DFT results

With v2-sregTM, we obtain for CdZn₃Se₃Te (space group R3m, No. 160) a mean electron effective mass of 0.12 electron masses. With DFT-PBEsol, we obtain for indium(III) phosphate (InPO₄) (space group Cmmm, No. 65) a mean electron effective mass of 0.24 electron masses. Calculations on CuZn2BS4 (space group I-4) with DFT-PBEsol yield a mean electron effective mass of 0.23 electron masses. Calculations on MgHg2BeTe4 (space group P-4m2) with r2SCAN+SOC yield a mean electron effective mass of 0.09 electron masses. Calculations on Ca₄As₂ClI (space group R-3m, No. 166) with DFT (LDA) yield a mean electron effective mass of 0.40 electron masses. With DFT-r2SCAN, we obtain for SrGeP₂ (space group I-42d, No. 122) a mean electron effective mass of 0.39 electron masses. With DFT-PBEsol, we obtain for Na₂SCl₄IBr (space group I4, No. 79) (remark: doubtful) a mean electron effective mass of 0.27 electron masses. Calculations on KCd₂InTeSe₃ (space group Cm, No. 8) with DFT-PBEsol yield a mean electron effective mass of 0.11 electron masses. With WC, we obtain for MgTiIrGa (space group F-43m, No. 216) a mean electron effective mass of 0.90 electron masses. Calculations on HfRuBr₆ (space group P-31m, No. 162) with rVV10 (remark: doubtful) yield a mean electron effective mass of 1.45 electron masses. With r2SCAN+D3(BJ)-ATM+SOC, we obtain for Rb₂ZrCl₂I₄ (space group C2/m, No. 12) (remark: doubtful) a mean electron effective mass of 1.67 electron masses. With SG4, we obtain for magnesium germanium arsenide (MgGeAs₂) (space group Pna2₁, No. 33) a mean electron effective mass of 0.08 electron masses.